Simulation summary

compound, case, theory, remark, lower limit of log10 of the uptake rate on Ru(0001) over that on dried SiO2 (150 °C), lower limit of log10 of the uptake rate on Ru(0001) over that on dried SiO2 (250 °C), lower limit of log10 of the uptake rate on Ru(0001) over that on dried SiO2 (350 °C), upper limit of log10 of the uptake rate on Ru(0001) over that on dried SiO2 (150 °C), upper limit of log10 of the uptake rate on Ru(0001) over that on dried SiO2 (250 °C), upper limit of log10 of the uptake rate on Ru(0001) over that on dried SiO2 (350 °C)
"bare Ru(0001) versus dried amorphous SiO2, with strained, exposed Si and 1.4 free OH per nm²", "initial uptake of bis(cyclopentadienyl)ruthenium with no inhibitor, precursor at 10 Pa", transition-state theory on rev-vdW-DF2//r2SCAN+rVV10 (no better than guessing on published processes), "this method missed its lab check on sticking probabilities; first steps on ideal surfaces, not a film's selectivity; one patch of a glass that a learned potential made; the limits are for a further step that takes 1 s or no time; the slab has a lower form; this approach missed its lab check on selectivity; uptake on Ru(0001) may be too high", 9.9, 8.8, 8.1, 19.5, 17.7, 14.7